According to PBEsol, the RuMoSi(110) surface (F-43m) (8.1 Å slab) has a surface energy γ of 2.7 J m-2.